crystal, case, theory, result
gaseous SiCl4⁺, "doublet, cation of: silicon tetrachloride", ωB97X-D3(BJ), minimum center–ligand bond length r(Si–Cl) 1.961 Å; largest Si–Cl separation between centre and ligand 2.084 Å; minimum bond angle θ(Cl–Si–Cl) 79 °; maximum Cl–Si–Cl valence angle 118 °
gaseous SiCl3Br⁺, "doublet, cation of: bromotrichlorosilane", ωB97X-D3(BJ), minimum center–ligand bond length r(Si–Cl) 1.965 Å; largest Si–Cl separation between centre and ligand 2.040 Å; distance between the silicon and bromine atoms 2.285 Å; smallest angle subtended at silicon by its bromine and chlorine neighbours 82 °; ∠(Br–Si–Cl)_max 111 °; minimum bond angle θ(Cl–Si–Cl) 115 °
gaseous SiCl2(NHtBu)⁻, "singlet, anion of: (tert-butylamido)dichlorosilicon", ωB97X-D3(BJ), minimum center–ligand bond length r(Si–Cl) 2.208 Å; largest Si–Cl separation between centre and ligand 2.287 Å; distance between the silicon and nitrogen atoms 1.771 Å; θ_Cl-Si-Cl 96 °; smallest angle subtended at silicon by its chlorine and nitrogen neighbours 93 °; ∠(Cl–Si–N)_max 100 °
gaseous SiCl3(NSi2H6)⁻, "doublet, anion of: trichloro(disilylamino)silane", ωB97X-D3(BJ), minimum center–ligand bond length r(Si–Cl) 2.118 Å; largest Si–Cl separation between centre and ligand 2.275 Å; centre-to-ligand Si–N distance 1.748 Å; smallest Cl-Si-Cl angle (at the central atom) 97 degrees; largest Cl-Si-Cl angle (at the central atom) 159 degrees; smallest Cl-Si-N angle (at the central atom) 95 degrees
gaseous SiCl3(OPh), -, PBE0-D3(BJ), "shortest Si-Cl bond length (center to ligand) 2.017 Å; longest Si-Cl bond length, centre to ligand 2.028 Å; Si-O bond length (central atom to ligand) 1.618 Å; intrinsic atomic orbital (IAO) charge of the central Si atom 1.32 e; QTAIM charge on the central Si 3.06 e"
gaseous SiCl3(acac)⁺, "doublet, in loosely held pieces, cation of: (acetylacetonato)trichlorosilane", ωB97X-D3(BJ), shortest Si–Cl distance 1.979 Å; shortest Si–O distance 1.666 Å
gaseous SiCl4(PMe3), name: tetrachloro(trimethylphosphine)silicon, ωB97X-D3(BJ), minimum center–ligand bond length r(Si–Cl) 2.095 Å; largest Si–Cl separation between centre and ligand 2.104 Å; distance between the silicon and phosphorus atoms 2.369 Å; minimum bond angle θ(Cl–Si–Cl) 94 °; maximum Cl–Si–Cl valence angle 119 °; smallest angle subtended at silicon by its chlorine and phosphorus neighbours 85 °
gaseous SiCl3(acac)⁻, "doublet, anion of: (acetylacetonato)trichlorosilane", ωB97X-D3(BJ), minimum center–ligand bond length r(Si–Cl) 2.116 Å; largest Si–Cl separation between centre and ligand 2.213 Å; minimum center–ligand bond length r(Si–O) 1.680 Å; largest Si–O separation between centre and ligand 1.737 Å; minimum bond angle θ(Cl–Si–Cl) 89 °; maximum Cl–Si–Cl valence angle 120 °
gaseous SiCl3(NHiPr), -, PBE0-D3(BJ), "shortest Si-Cl bond length (center to ligand) 2.033 Å; longest Si-Cl bond length, centre to ligand 2.044 Å; Si-N bond length (central atom to ligand) 1.673 Å; intrinsic atomic orbital (IAO) charge of the central Si atom 1.24 e; QTAIM charge on the central Si 3.02 e"
gaseous SiCl3(OSiH3)⁺, "doublet, cation of: trichloro(siloxy)silane", ωB97X-D3(BJ), minimum center–ligand bond length r(Si–Cl) 1.975 Å; largest Si–Cl separation between centre and ligand 2.168 Å; centre-to-ligand Si–O distance 1.622 Å; smallest Cl-Si-Cl angle (at the central atom) 107 degrees; largest Cl-Si-Cl angle (at the central atom) 115 degrees; smallest Cl-Si-O angle (at the central atom) 99 degrees
gaseous SiCl4(OH2), -, PBE0-D3(BJ), "shortest Si-Cl bond length (center to ligand) 2.013 Å; longest Si-Cl bond length, centre to ligand 2.027 Å; Si-O bond length (central atom to ligand) 3.610 Å; intrinsic atomic orbital (IAO) charge of the central Si atom 1.13 e; QTAIM charge on the central Si 2.96 e"
gaseous SiCl3(NHMe), name: trichloro(methylamino)silane, ωB97X-D3(BJ), minimum center–ligand bond length r(Si–Cl) 2.029 Å; largest Si–Cl separation between centre and ligand 2.040 Å; distance between the silicon and nitrogen atoms 1.680 Å; minimum bond angle θ(Cl–Si–Cl) 106 °; maximum Cl–Si–Cl valence angle 110 °; smallest angle subtended at silicon by its chlorine and nitrogen neighbours 108 °